First-principles data

r2SCAN+rVV10 run on orthorhombic CsK2I3 in Immm finished: mh* (∥ a) = 2.2 m0, hole mass along the b-axis = 2.8 m0, mh* (∥ c) = 3.0 m0
r2SCAN+rVV10 run on SnBr2 in P63/m finished: hole effective mass mh* in the (001) plane = 5.4 m0, mh* (∥ c) = 1.2 m0
DFT (r2SCAN) run on hexagonal SrPdO3 in P63mc finished: hole effective mass mh* in the (001) plane = 4.0 m0, mh* (∥ c) = 1.7 m0
DFT (r2SCAN) run on Ho3(SeO3)4F in P63mc finished: hole effective mass mh* in the (001) plane = 2.1 m0, mh* (∥ c) = 3.8 m0
r2SCAN+U+rVV10 run on monoclinic TlMgTiBr6 in Cc finished: hole mass along the b-axis = 4.7 m0, mh* (16° from a) = 12 m0, effective mass of holes at 16° to the ab-plane normal = 35 m0
DFT (r2SCAN) run on orthorhombic Na2NpO4 in Pbam finished: hole mass along the b-axis = 21 m0, mh* (∥ a) = 24 m0
DFT (r2SCAN) run on SrPb3F8 in I4/mmm finished: hole effective mass mh* in the (001) plane = 6.6 m0, mh* (∥ c) = 3.7 m0
DFT (r2SCAN) run on orthorhombic KNa2AsO4 in Pmn21 finished: mh* (∥ a) = 8.9 m0, mh* (∥ c) = 14 m0, hole mass along the b-axis = 15 m0
r2SCAN+rVV10 run on trigonal ZnTc2O8 in P-3m1 finished: hole effective mass mh* in the (001) plane = 3.1 m0, mh* (∥ c) = 3.5 m0
r2SCAN+rVV10 run on monoclinic C20H10Cl2N2 in C2/c finished: hole mass 14° off the bc-plane normal = 2.1 m0, mh* (14° from c) = 2.3 m0, hole mass along the b-axis = 9.9 m0
r2SCAN+rVV10 run on monoclinic PbCdI4 in C2/m finished: effective mass of holes at 10° to the ab-plane normal = 0.57 m0, mh* (10° from a) = 1.4 m0, hole mass along the b-axis = 1.4 m0
DFT (r2SCAN) run on DyErO2Te in P21/m finished: hole mass along the b-axis = 0.21 m0, effective mass of holes at 7° to the ab-plane normal = 1.9 m0, mh* (7° from a) = 10 m0
DFT (r2SCAN) run on orthorhombic CsBrF2 in Pnma finished: mh* (∥ a) = 10 m0, mh* (∥ c) = 20 m0
DFT (r2SCAN) run on orthorhombic Rb3TcO3 in Cmcm finished: mh* (∥ c) = 9.6 m0
r2SCAN+rVV10 run on rhombohedral CaSnI in R-3m finished: hole effective mass mh* in the (001) plane = 0.68 m0, mh* (∥ c) = 0.33 m0
r2SCAN+U run on rhombohedral BiMg2FeO6 in R3 finished: hole effective mass mh* in the (001) plane = 4.0 m0, mh* (∥ c) = 3.0 m0
r2SCAN+U run on NaAcCoO4 in P21/m finished: hole mass along the b-axis = 18 m0, mh* (2° from c) = 19 m0
DFT (r2SCAN) run on LiYAs2O7 in C2 finished: hole mass along the b-axis = 2.8 m0, effective mass of holes at 7° to the ab-plane normal = 3.7 m0, mh* (7° from a) = 9.9 m0
DFT (r2SCAN) run on SrAm2(PO4)2 in R-3m finished: hole effective mass mh* in the (001) plane = 20 m0
r2SCAN+U+rVV10 run on KMgNiCl6 in C2 finished: mh* (2° from a) = 6.9 m0
DFT (r2SCAN) run on trigonal Na14Mg2O9 in P-3 finished: hole effective mass mh* in the (001) plane = 23 m0
DFT (r2SCAN) run on monoclinic Na2NiRh2S6 in C2/m finished: hole mass along the b-axis = 1.8 m0, mh* (2° from a) = 1.9 m0, effective mass of holes at 2° to the ab-plane normal = 3.8 m0
r2SCAN+rVV10 run on triclinic C26H42Cl4N4O in P1 finished: hole mass mh at 3° off the b-axis = 27 m0
DFT (r2SCAN) run on trigonal K3AcSb2O6 in P-3m1 finished: hole effective mass mh* in the (001) plane = 2.1 m0, mh* (∥ c) = 1.8 m0
r2SCAN+rVV10 run on orthorhombic KZnPuS3 in Cmcm finished: mh* (∥ c) = 0.66 m0, mh* (∥ a) = 2.9 m0
DFT (r2SCAN) run on monoclinic Na5AgF6 in C2/m finished: mh* at 4° from [101] = 7.2 m0
DFT (r2SCAN) run on Rb4Pb9 in P21/m finished: hole mass along the b-axis = 0.31 m0, effective mass of holes at 19° to the ab-plane normal = 0.40 m0, mh* (19° from a) = 11 m0
r2SCAN+rVV10 run on orthorhombic KPu2Cl7 in Cmmm finished: hole mass along the b-axis = 22 m0
r2SCAN+rVV10 run on triclinic C12H10BiCl3N2 in P-1 finished: mh* at 17° from [011] = 3.2 m0, hole mass 15° off the bc-plane normal = 9.8 m0, mh* at 14° from [01−1] = 11 m0
r2SCAN+rVV10 run on monoclinic ordered CsLiPSe3 in C2/m finished: hole mass along the b-axis = 0.56 m0, mh* at 2° from [10−1] = 1.8 m0, effective mass of holes at 25° to the ab-plane normal = 4.5 m0
r2SCAN+rVV10 run on monoclinic C4H6ClN3O4 in P21/c finished: hole mass along the b-axis = 4.4 m0, mh* (∥ a) = 6.1 m0
r2SCAN+rVV10 run on orthorhombic Cs3AuCl2 in Immm finished: hole mass along the b-axis = 0.54 m0, mh* (∥ a) = 2.4 m0